Simulation summary

Formula & Theory & Remark & Log10 of the desorption rate constant in s⁻¹ (200 °C) & Log10 of the desorption rate constant in s⁻¹ (300 °C) & Log10 of the desorption rate constant in s⁻¹ (400 °C) \\
\hline
AlH2Cl adsorbed on Al/Ni-terminated NiAl(110) & detailed balance with unit sticking on RPBE//rev-vdW-DF2 & the same calculation in rev-vdW-DF2 missed its lab check on binding energies & 2.6 & 5.0 & 6.7 \\
Mo(110) with adsorbed cyclo-C(CHCH₃)CHCHCHCH & detailed balance with unit sticking on RPBE//rev-vdW-DF2 & the same calculation in rev-vdW-DF2 missed its lab check on binding energies & -0.7 & 2.7 & 5.0 \\
SiH₄ adsorbed on the (111) facet of CoSi₂ with Si as the terminating layer & detailed balance with unit sticking on optB88-vdW//rev-vdW-DF2 & the same calculation in rev-vdW-DF2 missed its lab check on binding energies; an adsorbed state has a lower form, perhaps behind a barrier & 11.3 & 11.6 & 11.7 \\
HI adsorbed on Ni-terminated δ-Ni₂Si(100) (axes b < a < c) & detailed balance with unit sticking on r²SCAN+rVV10//rev-vdW-DF2 & the same calculation in rev-vdW-DF2 missed its lab check on binding energies & 5.9 & 7.3 & 8.3 \\